First-principles data

amorphous In-Ga oxide (In:Ga = 1:1), O atom (bonded to 1 In and 3 Ga at 1.93 to 2.25 Å), defect-free, quenched sample 6
functional: LAK on r²SCAN geometries
remark: such values missed their lab check; a learned potential made the glass
quadrupole coupling C_Q of ¹⁷O: -2.83 MHz

a-GaZnO (Ga:Zn = 2:1), O atom (bonded to 2 Ga and 2 Zn; 2.85 Å from the defect) at an O vacancy (charge 0; the missing O was bonded to 2 Ga and 1 Zn; nearest metals Ga at 1.5 Å, Ga at 1.6 Å, Zn at 2.4 Å, Zn at 3.1 Å and Ga at 3.2 Å)
functional: LAK on r²SCAN geometries
remark: such values missed their lab check; a learned potential made the glass
quadrupole coupling C_Q of ¹⁷O: -2.73 MHz

a-InGaO (In:Ga = 1:2), O atom (bonded to 2 In and 2 Ga; 3.10 Å from the defect) at an O vacancy holding one H (charge +1; as H on metal; the missing O was bonded to 2 In and 1 Ga; nearest metals Ga at 1.9 Å, In at 2.7 Å, Ga at 3.0 Å, Ga at 3.2 Å and In at 3.2 Å)
functional: HSE06 on r²SCAN geometries
remark: such values missed their lab check; a learned potential made the glass
quadrupole coupling C_Q of ¹⁷O: 3.15 MHz

a-InZnO (In:Zn = 1:1), O atom (bonded to 3 In and 2 Zn; 3.52 Å from the defect) at interstitial H (charge +1; as a hydroxyl; nearest metals Zn at 2.5 Å, Zn at 2.5 Å, Zn at 2.5 Å, In at 2.7 Å and In at 2.8 Å)
functional: LAK on r²SCAN geometries
remark: such values missed their lab check; a learned potential made the glass; includes a lasting rearrangement of the glass
quadrupole coupling C_Q of ¹⁷O: 1.06 MHz

amorphous In-Ga-Zn oxide (In:Ga:Zn = 4:1:1), O atom (bonded to 2 In and 1 Zn; 3.14 Å from the defect) at an O vacancy holding two H (charge 0; as two H on metals; the missing O was bonded to 3 In and 1 Zn; nearest metals In at 2.2 Å, Zn at 2.2 Å, In at 2.3 Å, In at 2.5 Å and Ga at 3.2 Å)
functional: LAK on r²SCAN geometries
remark: such values missed their lab check; a learned potential made the glass
quadrupole coupling C_Q of ¹⁷O: 4.98 MHz

a-In–Ga–Zn–O with cation ratio In:Ga:Zn = 2:3:1, O atom (bonded to 2 In, 1 Ga and 1 Zn; 3.36 Å from the defect) at an O vacancy (charge 0; the missing O was bonded to 1 In and 2 Ga; nearest metals Ga at 1.6 Å, In at 1.7 Å, Ga at 2.2 Å, Zn at 2.9 Å and In at 3.1 Å)
functional: HSE06 on r²SCAN geometries
remark: such values missed their lab check; a learned potential made the glass; the sign means little, as η is near 1
quadrupole coupling C_Q of ¹⁷O: 2.00 MHz

a-In–Ga–Zn–O with cation ratio In:Ga:Zn = 3:2:1, O atom (bonded to 2 In and 1 Ga; 2.69 Å from the defect) at an O vacancy holding one H (charge +1; as H on metal; the missing O was bonded to 3 In; nearest metals In at 2.0 Å, In at 2.5 Å, In at 3.2 Å, In at 3.3 Å and Ga at 3.5 Å)
functional: r2SCAN
remark: such values missed their lab check; a learned potential made the glass
quadrupole coupling C_Q of ¹⁷O: 4.97 MHz
field-gradient asymmetry η: 0.13

a-In–Ga–Zn–O with cation ratio In:Ga:Zn = 2:1:1, O atom (bonded to 3 In and 1 Zn at 2.02 to 2.31 Å), undefected host, quenched structure no. 8
functional: LAK on r²SCAN geometries
remark: such values missed their lab check; a learned potential made the glass
quadrupole coupling C_Q of ¹⁷O: 2.22 MHz

a-In–Ga–Zn–O with cation ratio In:Ga:Zn = 10:1:1, O atom (bonded to 4 In; 2.99 Å from the defect) at an O vacancy (charge 0; the missing O was bonded to 4 In; nearest metals In at 1.8 Å, In at 2.0 Å, In at 2.4 Å, In at 2.7 Å and In at 3.9 Å)
functional: HSE06 on r²SCAN geometries
remark: such values missed their lab check; a learned potential made the glass
quadrupole coupling C_Q of ¹⁷O: 1.89 MHz

amorphous Ga-Zn oxide (Ga:Zn = 5:1), O atom (bonded to 2 Ga and 1 Zn; 2.77 Å from the defect) at an O vacancy holding one H (charge -1; as H on metal; the missing O was bonded to 3 Ga; nearest metals Ga at 1.5 Å, Ga at 1.5 Å, Ga at 1.8 Å, Ga at 3.3 Å and Ga at 3.5 Å)
functional: HSE06 on r²SCAN geometries
remark: such values missed their lab check; a learned potential made the glass; metals trap two of the electrons
quadrupole coupling C_Q of ¹⁷O: 5.67 MHz

glassy Ga₂O₃, O atom (bonded to 3 Ga; 3.57 Å from the defect) at an O vacancy holding one H (charge -1; as H on metal; the missing O was bonded to 3 Ga; nearest metals Ga at 2.0 Å, Ga at 2.0 Å, Ga at 2.6 Å, Ga at 2.7 Å and Ga at 3.0 Å)
functional: LAK on r²SCAN geometries
remark: such values missed their lab check; a learned potential made the glass; metals trap two of the electrons
quadrupole coupling C_Q of ¹⁷O: 4.85 MHz

a-In–Ga–Zn–O with cation ratio In:Ga:Zn = 1:1:2, O atom (bonded to 1 Ga and 3 Zn; to 1 Ga and 2 Zn without the defect; 2.44 Å from the defect) at an O vacancy with one H 2.4 Å away (charge -1; as H on metal; the missing O was bonded to 1 In, 1 Ga and 2 Zn; the metals nearest to the vacant site are Zn at 1.5 Å, Zn at 1.6 Å, In at 2.0 Å, Ga at 3.0 Å and Ga at 3.6 Å)
functional: LAK on r²SCAN geometries
remark: such values missed their lab check; a learned potential made the glass; it may ionize in a larger cell; metals trap two of the electrons, and in HSE06 such forms are almost never as stable as charge +1; includes a lasting rearrangement of the glass
quadrupole coupling C_Q of ¹⁷O: 2.59 MHz

amorphous In-Ga-Zn oxide (In:Ga:Zn = 3:1:1), O atom (bonded to 2 In and 2 Ga at 1.85 to 2.28 Å), defect-free, quenched sample 5
functional: r²SCAN with semicore states
remark: such values missed their lab check; a learned potential made the glass
quadrupole coupling C_Q of ¹⁷O: 2.31 MHz

amorphous In-Ga-Zn oxide (In:Ga:Zn = 2:1:3), O atom (of a hydroxyl; neighbours Ga at 2.00 Å (which has 5 O), Zn at 2.04 Å (4 O), In at 2.35 Å (6 O); H at 0.974 Å; 0.97 Å from the defect) at interstitial H (charge +1; as a hydroxyl; nearest metals Ga at 2.4 Å, In at 2.5 Å, Zn at 2.6 Å, Zn at 2.7 Å and In at 3.2 Å)
functional: HSE06 on r²SCAN geometries
remark: such values missed their lab check; a learned potential made the glass; includes a lasting rearrangement of the glass
quadrupole coupling C_Q of ¹⁷O: -5.58 MHz
field-gradient asymmetry η: 0.27

a-InGaO (In:Ga = 3:1), O atom (bonded to 1 In and 2 Ga; to 2 In and 2 Ga without the defect; 3.28 Å from the defect) at an O vacancy (charge +2; the missing O was bonded to 2 In and 1 Ga; nearest metals Ga at 2.0 Å, In at 2.5 Å, In at 3.0 Å, In at 3.2 Å and Ga at 3.4 Å)
functional: r2SCAN
remark: such values missed their lab check; a learned potential made the glass; includes a lasting rearrangement of the glass
quadrupole coupling C_Q of ¹⁷O: 2.40 MHz
field-gradient asymmetry η: 0.52

a-In–Ga–Zn–O with cation ratio In:Ga:Zn = 1:3:6, O atom (bonded to 2 Ga and 1 Zn at 1.81 to 1.98 Å), undefected host, quenched structure no. 8
functional: r²SCAN with semicore states
remark: such values missed their lab check; a learned potential made the glass
quadrupole coupling C_Q of ¹⁷O: 4.94 MHz